First-principles data

| formula | symmetry | theory | lowest zone-center optical phonon frequency (negative if imaginary) [cm-1] | average electronic part of the relative permittivity | long-wavelength refractive index n∞ averaged over polarisation directions | optical birefringence (extraordinary minus ordinary) | measured |
|---|---|---|---|---|---|---|---|
| SiO2 | Ia-3d | DFT (PBEsol) | 16.96 | 2.054 | 1.433 | 0.000 | SiO2 (amorphous): electronic permittivity = 2.25; SiO2 (phase not stated): size of the birefringence = 0.009; SiO2 (α-cristobalite): refractive index = 1.484 (single value) |